Computed values

* gaseous NbF5(OMe2), name: (dimethyl ether)pentafluoroniobium: PBE0-D3(BJ)//ωB97X-D3(BJ) (remark: not checked against measurements) vertical IE 11.53 eV, AIE (cation is a loosely bound fragment complex) 10.14 eV, vertical electron affinity 0.59 eV, adiabatic electron affinity (AEA) 1.35 eV, vertical electron detachment energy of the anion 2.13 eV
* gaseous La(tBu)Cl2, name: (tert-butyl)dichlorolanthanum: CCSD(T)//ωB97X-D3(BJ) (remark: not checked against measurements) vertical IE 7.83 eV, AIE (cation rearranges) 7.05 eV, vertical electron affinity 0.98 eV, adiabatic electron affinity (AEA) 1.11 eV, vertical electron detachment energy of the anion 1.16 eV